Simulation summary

r2SCAN predicts that a Si vacancy near the interface of SiO2 on the (11-20) face of 4H-SiC (d = 0.7 Å into 4H-SiC (interface 1), bonds to 3 C + 1 O) (remark: one site in one model; a metastable level in HSE06; the defect moves or rebonds away from this site; includes a wider rearrangement of the stack; the same calculation in HSE06 missed its lab check) has a thermodynamic charge-state transition energy (+1/0) measured from the valence band top of 4H-SiC of 2.35 eV.